Computed values

Crystal	Space group	System	Functional	Remark	Result	measured
BeCuAgGeTe4	No. 82	-	rVV10	doubtful: it includes the strain energy of another functional's geometry	energy of formation -0.06 eV per atom	-
Ag2HgSiSe3Te	No. 8	-	LDA	-	computed band gap 0.00 eV	-
ScAu4Al	No. 216	-	r2SCAN	-	density 12.63 g/cm³; mean distance to the nearest neighbour 2.870 Å; lattice constant a 7.676 Å; mean distance from the Au site to its 6 nearest neighbours 2.714 Å	-
Ba2CaNbO6	No. 12	under uniaxial strain of -4.5% in the [100] direction	LAK	-	computed band gap 0.00 eV	-
Ta4NbTiC3	No. 156	-	MACE-MPA-0 (machine-learned potential)	-	lowest optical phonon at the zone centre (negative if imaginary) 46.42 cm⁻¹	-
InGa4As2Sb3	No. 160	under uniaxial strain of -0.75% in the [0001] direction	PET-OMat-S (machine-learned potential)	without LO-TO splitting	top optical phonon 242 cm⁻¹	-
TiTaCo2Si2	No. 38	biaxially strained by -2.4% in the (010) plane	MS1	-	density of states within about 0.2 eV of the Fermi level 0.705 states/eV per atom; energy relative to the unstrained cell 6.805 meV/atom; mean in-plane stress, positive in tension -3.189 GPa	-
Ag4CaBi2	No. 166	-	PBEsol	-	energy of formation -0.19 eV per atom	-
MoPt2Cu	No. 123	-	HSE06	-	density of states within about 0.2 eV of the Fermi level 0.403 states/eV per atom; mean Fermi velocity 6.768 10⁵ m/s; shear modulus (Hill average) 116.8 GPa; Young's modulus (Hill average) 300.8 GPa; elastic constant C11 453.8 GPa; elastic constant C12 97.02 GPa	-
Li2Al2SSe3	No. 5	-	r2SCAN	-	lattice constant a 12.02 Å; lattice constant b 5.825 Å; lattice constant c 5.767 Å; density 3.135 g/cm³; mean distance to the nearest neighbour 2.362 Å; β of the conventional cell 117.9 °	-
Fr5CuO2Po	No. 123	under uniaxial strain of +1% in the [110] direction	PBEsol	doubtful: the gap is so narrow that the bands may be crossed or inverted	computed smallest direct gap 0.150 eV	-
Ta2V2CN	No. 164	-	r2SCAN	-	resistivity from phonons at 300 K (in the basal plane) 24.18 μΩ cm; resistivity from phonons at 300 K (along c) 23.77 μΩ cm; electron-phonon coupling constant λ 0.436; electrons' mean free path at 300 K 6.109 nm	-
BaMg2O3	No. 71	biaxially strained by -2.25% in the (010) plane	rigid-ion Morse (force field)	-	energy relative to the unstrained cell 8.470 meV/atom; mean in-plane stress, positive in tension -4.757 GPa	-
Au2Cu2SnIn	I4mm	-	r2SCAN+rVV10	-	density of states within about 0.2 eV of the Fermi level 0.272 states/eV per atom	-
Zr2CSb	No. 166	-	PET-OMat-S (machine-learned potential)	-	shear modulus (Hill average) 40.03 GPa; Young's modulus (Hill average) 108.4 GPa; elastic constant C11 181.5 GPa; elastic constant C12 92.97 GPa; elastic constant C13 96.73 GPa; elastic constant C33 175.5 GPa	-
Ga2Al2As3P	No. 35	-	PET-OMAD-S (machine-learned potential)	-	shear modulus (Hill average) 37.49 GPa; Young's modulus (Hill average) 95.12 GPa; Poisson's ratio (Hill average) 0.269; Vickers hardness (empirical estimate) 5.661 GPa; longitudinal speed of sound in a polycrystal 5.307 km/s; transverse speed of sound in a polycrystal 2.985 km/s	-
ordered Sn0.375Ge0.375Si0.25	No. 25	-	GFN1-xTB (tight binding)	-	volume 26.7 Å³ per atom	-
mercury(II) sulfide	No. 225	lattice fixed to that of PbS	LDA	-	density of states within about 0.2 eV of the Fermi level 0.590 states/eV per atom; mean Fermi velocity 4.630 10⁵ m/s	-
YAg2In	Fm-3m	-	HISS	-	density of states within about 0.2 eV of the Fermi level 0.262 states/eV per atom; mean Fermi velocity 9.033 10⁵ m/s	-
stannite Cu2ZnSiTe4	-	biaxially strained by +2.4% in the (100) plane	r2SCAN+D3(BJ)	-	computed smallest direct gap 0.444 eV	unstrained Cu2ZnSiTe4 (stannite, I-42m): band gap 1.47 eV (300 K, direct)
CsRbSrS2O8	No. 160	lattice fixed to that of CsRbSrSe2O8	r2SCAN+D3(BJ)	-	lowest optical phonon at the zone centre (negative if imaginary) -52.01 cm⁻¹; mean electronic relative permittivity 2.455; long-wavelength refractive index (mean over directions) 1.567; birefringence (extraordinary less ordinary index) -0.016	-
Ge3SeTe2	No. 156	biaxially strained by -1.2% in the (0001) plane	LDA	-	lowest optical phonon at the zone centre (negative if imaginary) 63.79 cm⁻¹	-
LaZnSi	I41md	-	optB88-vdW	doubtful: it includes the strain energy of another functional's geometry	energy of formation -0.62 eV per atom	-
K2TiRuC6	No. 225	-	r2SCAN	-	volume 13.9 Å³ per atom	-
Sc4Ir2Pt	No. 166	-	r2SCAN+SOC	-	volume 18.8 Å³ per atom	-
Ba5P4	No. 64	-	vdW-DF2	-	computed band gap 0.87 eV	-
w-boron monoarsenide	-	-	DSH	-	computed band gap 1.84 eV	BAs (zincblende, F-43m): band gap 1.82 eV
VIrNi	No. 194	-	r2SCAN	-	energy of formation -0.36 eV per atom	-
ordered Zr0.25Ti0.75Cu	No. 99	-	PBEsol	without LO-TO splitting	top optical phonon 287 cm⁻¹	-
NiAs-type AlAs	P63/mmc	-1.2% biaxial strain in the (0001) plane	r2SCAN-L	-	computed band gap 0.00 eV	unstrained AlAs (F-43m): band gap 2.16 eV (298 K)
MgGa2Te4	No. 111	-	PBEsol	-	volume 31.4 Å³ per atom	-
Ag2ZnSiTe4	I-4	-	HSE06	-	energy of formation -0.30 eV per atom	-